amorphous In-Ga-Zn oxide (In:Ga:Zn = 2:3:1), O atom (neighbours Ga at 1.90 Å (which has 3 O), In at 2.15 Å (6 O), In at 2.20 Å (5 O); 3.25 Å from the defect) at an O vacancy (charge 0; the missing O was bonded to 2 Ga and 1 Zn; nearest metals Ga at 1.6 Å, Ga at 1.7 Å, Zn at 2.7 Å, Ga at 3.4 Å and Zn at 3.5 Å) by r²SCAN ΔSCF (remark: not checked against measurements; a learned potential made the glass) → core-electron binding energy shift ΔCEBE of O 1s from the O mean in the defect-free film -0.68 eV
OH-terminated α-cristobalite SiO$_{2}$(101) with 4.9 OH nm⁻² as single silanols, reaction O-SiH2(SiH3)* + NH3 → O-SiH2(NH2)* + SiH4 (co-reactant's ligand exchange; following O-H* + Si3H8 → O-SiH2(SiH3)* + SiH4; the grafted Si is bonded to one O of the surface), cell area 1.63 nm² by HSE06-D3(BJ)//r²SCAN+rVV10 with a ωB97M-V cluster correction (remark: not checked against measurements) → adsorption energy prior to reaction (negative values indicate binding) -0.75 eV, net energy change from isolated reactants to isolated products -0.69 eV, energy change on going from infinitely separated reactants to surface-bound products, before any desorb -0.96 eV, E$_{des}$ of the gas-phase product 0.28 eV
CH$_{3}$CH$_{2}$OH on CH$_{2}$CHCH$_{2}$/Ir(111) at a precoverage of 2.9 CH$_{2}$CHCH$_{2}$/nm², supercell area of 1.03 nm² by r²SCAN+rVV10//rev-vdW-DF2 (remark: the same calculation in rev-vdW-DF2 missed its lab check on clean surfaces; it binds differently on the clean surface) → change in E$_{ads}$ with respect to the pristine surface (positive = less strongly bound) 0.34 eV
adsorbed Au monomer on compressively strained Ru(0001) (3%, biaxial) by r²SCAN+rVV10 (remark: this method missed its lab check on metal adatoms) → adatom adsorption energy, E$_{ads}$ = E(slab+atom) − E(slab) − E(atom) -3.652 eV